Computed values

DFT-PBE gives Fe6AlSbN2 (No. 225) a formation enthalpy of -0.08 eV/atom.
DFT (LDA) predicts that CuAlCl2Br2 (Cm) has a formation enthalpy of -1.20 eV/atom.
PET-OMAD-S (machine-learned potential) gives ZrSi5N8 (No. 82) a formation enthalpy of -1.12 eV/atom.
DFT-PBE gives CSiO4 (No. 5) a formation enthalpy of -1.80 eV/atom.
DFT (LDA) gives K3IBr2 (P-3m1) a formation enthalpy of -1.99 eV/atom.
DFT-PBE gives ordered Ba0.5Sr0.5Hf0.5Zr0.5O3 (No. 216) a formation enthalpy of -3.34 eV/atom.
rSCAN predicts that Ti3Nb3Al2C4 (P-3m1) (remark: doubtful: it includes the strain energy of another functional's geometry) has a formation enthalpy of -0.84 eV/atom.
DFT-PBEsol predicts that MnSnNBi (No. 156) (remark: not the ground state) has a formation enthalpy of 0.30 eV/atom.
DFT-PBE gives Mg15V11InPb2 (Cm) a formation enthalpy of 0.32 eV/atom.
DFT-PBE gives CdSnSeTe (No. 160) a formation enthalpy of -0.36 eV/atom.
DFT-PBE gives the strontium manganese arsenide SrMn4As6 (No. 2) a formation enthalpy of -0.15 eV/atom.
SCAN predicts that LiAu intermetallic (No. 166) (remark: doubtful: it includes the strain energy of another functional's geometry) has a formation enthalpy of -0.48 eV/atom.
DFT-PBE predicts that the europium manganese antimonide EuMnSb2 (No. 139) (remark: not the ground state) has a formation enthalpy of -0.50 eV/atom.
PET-OMat-S (machine-learned potential) predicts that In2B4As3P3 (No. 38) (remark: doubtful: it includes the strain energy of another functional's geometry) has a formation enthalpy of 0.21 eV/atom.
PET-MAD-S 1.6 (machine-learned potential) predicts that BiNb2Ge2Sb (No. 99) has a formation enthalpy of -0.26 eV/atom.
DFT-PBEsol gives K2Na2PBr (No. 99) (remark: doubtful: it includes the strain energy of another functional's geometry) a formation enthalpy of -0.76 eV/atom.
DFT-PBE predicts that PbGeSi2O8 (C2) (remark: doubtful: it includes the strain energy of another functional's geometry) has a formation enthalpy of -1.91 eV/atom.
DFT-PBEsol gives the titanium aluminum nitride Ti2AlN3 (No. 186) a formation enthalpy of -1.64 eV/atom.
DFT (r2SCAN) gives the tantalum vanadium molybdenum phosphide TaVMo2P4 (No. 25) a formation enthalpy of -0.81 eV/atom.
PET-OMat-S (machine-learned potential) predicts that Ag4AuCuSn2 (Amm2) has a formation enthalpy of 0.00 eV/atom.
MACE-MPA-0 (machine-learned potential) gives TaGe2Sb (P3m1) (remark: doubtful: it includes the strain energy of another functional's geometry) a formation enthalpy of 0.32 eV/atom.
DFT-PBEsol gives SnCSi2Se8 (P3m1) a formation enthalpy of 0.39 eV/atom.
DFT (LDA) predicts that ordered Zr0.25Ti0.75Si0.75Ge0.25 (No. 6) (remark: doubtful: it includes the strain energy of another functional's geometry) has a formation enthalpy of -0.83 eV/atom.
r²SCAN+D3(BJ) gives Zr4Se5S3 (Cm) a formation enthalpy of -1.50 eV/atom.